With r2SCAN, we obtain for the (100) AuPt surface (Cmmm, no. 65) (d_slab = 9.7 Å) a mean nearest-neighbour distance of 2.709 angstrom, a separation of the film's two opposite outermost atomic planes of 8.409 angstrom and a shortest interatomic distance of 2.635 angstrom.
Calculations on a two-dimensional crystal of PtNbS₂Se₂ (Pm, no. 6) (1 monolayer) with r²SCAN+D3(BJ) yield a mean nearest-neighbour distance of 2.455 angstrom, a geometric thickness (center to center of the outermost atoms) of 3.376 angstrom, a unit cell dimension a of 3.514 angstrom and a b-axis length of 5.916 angstrom.
With r2SCAN, we obtain for the (001) surface of alpha-GaBr2 (Pnna) (10.0 Å film) a mean nearest-neighbour distance of 2.449 angstrom, a separation of the film's two opposite outermost atomic planes of 9.065 angstrom and a shortest interatomic distance of 2.336 angstrom.
Calculations on the (101) Cu₉Ag surface (P4/mmm, no. 123) (d_slab = 5.1 Å) with r2SCAN yield a mean nearest-neighbour distance of 2.446 angstrom, a separation of the film's two opposite outermost atomic planes of 4.912 angstrom and a shortest interatomic distance of 2.392 angstrom.